Calculated properties

orthorhombic Ti5Pt6W (No. 65) by PET-OMat-S (machine-learned potential) → volume 15.5 Å³ per atom
tetragonal Ni4VS4 (No. 121) by PET-OMat-S (machine-learned potential) → lowest optical phonon at the zone centre (negative if imaginary) 73.56 cm⁻¹